monoclinic hafnium oxide in P21/c, #14, Sc_{Hf}–V_{O}, charge 0, spin 1/2, on the O site with 3 Hf at a mean 2.08 Å, about C1 symmetry, nucleus: Sc with 6 O at 2.05 to 2.23 Å, part of the defect, 4.1 Å from the atom with the most spin by PBEsol on HSE06 geometries (remark: not checked against measurements) → nuclear quadrupole coupling constant of ⁴⁵Sc -28.0 MHz
the aqueous oxidation of the Ge-Sn bond of Ge(OH)3-SnH3 (a cluster model of GeSn) by peracetic acid, 3 further explicit waters, etchant at 1 mol/L, multistep oxidation by PBE0-D3(BJ)/SMD//B3LYP-D4 (remark: this method missed its lab check; a structure keeps a stray imaginary mode) → relative Gibbs energy of TS1 (Ge-O formation, 25 °C, separated reactants taken as zero) 74.8 kJ mol⁻¹
reaction chd* → cyclo[CH2CHCHCHCHCH]* + H* on Ir(111) precovered with 1.9 hfac per nm², 1.61 nm² cell, chd: 1,3-cyclohexadiene, hfac: hexafluoroacetylacetonate by harmonic transition-state theory on optB88-vdW//rev-vdW-DF2 (remark: the same calculation in rev-vdW-DF2 missed its lab check on clean surfaces' barriers; may be too fast, as any rise to the separated fragments isn't counted) → log10 of the forward rate constant in s⁻¹ at 200 °C 8.0, log10 of the forward rate constant in s⁻¹ at 300 °C 8.9, log10 of the forward rate constant in s⁻¹ at 400 °C 9.5
tungsten (110) (clean starting surface, added fluorine coverage 4.7 nm⁻²), recoil ejection of WF from the surface, WF kicked as a unit along the outward surface normal, shared ligands included, bound by 10 W-W, 1 W-F and 1 F-W bonds, W 1.52 Å below the topmost atom, 0.85 nm² supercell, T = 0 K by DFT (r2SCAN) (remark: this method missed its lab check on differences between elements' cohesive energies) → energy to remove a neutral WF fragment to infinity without any relaxation 9.85 eV
initially bare β-Si3N4(10-10), then modified (added HF: 6.8 per nm²), recoil ejection of NH3 from the surface, 0.4899 eV recoil of NH3 as a whole along the outward surface normal, no covalent bonds to the surface, N 0.69 Å below the highest atom, 1.32 nm² cell, 0 K, single trajectory by r2SCAN molecular dynamics (remark: may be off, as the trajectory didn't conserve energy well) → ΔPE at 22.3 fs 0.08 eV, ΔPE at 47.8 fs 0.21 eV
gaseous MnCp(CO)(N2)⁺, sextet, cation of: carbonyl(cyclopentadienyl)(dinitrogen)manganese by ωB97X-D3(BJ) (remark: a ground state's spin is unsure) → ZPE correction 2.676 eV
solid Ru(C16H20) (C16H20 has SMILES CC(C)(c1ccc[cH-]1)C(C)(C)c1ccc[cH-]1), molecular crystal, space group P21/c, Z = 12 in the primitive cell by r2SCAN+rVV10//rev-vdW-DF2 (remark: the same calculation in rev-vdW-DF2 missed its lab check on differences between like compounds) → static sublimation energy without vibrational contributions 116.2 kJ mol⁻¹, sublimation enthalpy at 298 K, estimated as the static lattice energy magnitude minus 2RT 111.3 kJ mol⁻¹
hydroxylated bixbyite In2O3(111), with 3.4 bridging OH per nm², reaction O-H* + O-In(NMe2)2* → (O)2In(NMe2)* + HNMe2 (later ligand exchange; following O-H* + In(NMe2)3 → O-In(NMe2)2* + HNMe2; the grafted In is bonded to two O of the surface), 1.78 nm² cell by HSE06-D3(BJ)//r2SCAN+rVV10 (remark: not checked against measurements) → reaction energy to infinitely separated products (best site among those sampled) 1.78 eV, reaction energy ΔE before by-product desorption, products adsorbed 0.06 eV
amorphous phase of In-Ga-Zn-O with 2:1:3 cation stoichiometry, In atom (bonded to 6 O at 2.12 to 2.38 Å), defect-free, melt-quenched sample 6 by r2SCAN with semicore states (remark: such values missed their lab check, which had only other elements; a learned potential made the glass) → ¹¹⁵In quadrupolar coupling constant C_Q 197 MHz
encounter complex in the gas-phase protolytic reaction of HfCl2F2 with HF yielding HfClF3 and HCl, 2S+1 = 1 by r2SCAN-D4//ωB97X-D3(BJ) (remark: not checked against measurements) → relative enthalpy at 298 K (vs. separated reactants) -38.4 kJ mol⁻¹
wurtzite GaN in P63mc, Cd on Ga's site next to interstitial Li, charge +1, spin 1/2, about Cs symmetry, nucleus: Cd with 4 N at 2.10 to 2.21 Å and 1 Li at 2.40 Å, part of the defect, 2.19 Å from the atom with the most spin by DD-PBE0 on HSE06 geometries (remark: the isotropic part lacks core polarization) → Fermi contact coupling constant of ¹¹¹Cd 343 MHz, b(¹¹¹Cd) [A∥ = a + 2b] -42.0 MHz
tetragonal strontium titanate in I4/mcm, #140, Os_{Ti}, M_tot = 2 μ_B at q = +2, M_tot = 3 μ_B at q = +1 by DD-r2SCAN (remark: depends on the cell's size; may include a distortion of the host itself) → generalized coordinate change ΔQ, charge states +2/+1 1.47 amu^½ Å, maximum atomic displacement between charge states +2 and +1 0.07 Å
cubic SiC (3C, F-43m) with 3.12% of the carbon atoms replaced by vanadium (1.5×10²¹ cm⁻³), periodic doping, neutral charge state, lattice vectors held at pristine r2SCAN values, 3m symmetry at the dopant, SOC off by LAK on r2SCAN geometries (remark: not checked against measurements; the valence band edge is ill-defined) → V d-band center (minority spin, in the conduction band) relative to the valence band maximum 3.82 eV, bottom of the minority-spin V d level in the conduction band above the valence band edge 2.19 eV, maximum energy of the minority-spin V d level within the conduction band above the VBM 5.56 eV, fractional occupation of the conduction-band V d level in the minority spin channel 0.0 %, localisation on V of the minority-spin V d level resonant in the conduction band 38 %
a-InGaO (In:Ga = 1:2), O atom (bonded to 2 In and 1 Ga; 1.65 Å from the defect) at interstitial H (charge +1; as a hydroxyl; nearest metals Ga at 2.3 Å, Ga at 2.4 Å, In at 2.5 Å, Ga at 3.0 Å and In at 3.0 Å) by LAK on r2SCAN geometries (remark: such values missed their lab check; a learned potential made the glass) → ¹⁷O NMR quadrupolar coupling parameter C_Q -3.44 MHz
ZB gallium arsenide, Pt_{i}, electrically neutral by DFT (r2SCAN) (remark: rough, as an atom is too loosely held to be harmonic) → stretching force constant between platinum and each of its 3 nearest gallium atoms 4.8 eV/Å², stretching force constant between platinum and each of its 3 nearest arsenic atoms 4.4 eV/Å²
the aqueous cleavage of the Si-N bond of Si(OH)3-NHSiH3 (a cluster model of silicon nitride) by water, 4 further explicit waters, in pure water, associative path by r2SCAN-D4/SMD//B3LYP-D4 (remark: this method missed its lab check) → Gibbs energy ΔG of the post-reactive complex relative to the reactants at infinite separation (25 °C) -27.1 kJ mol⁻¹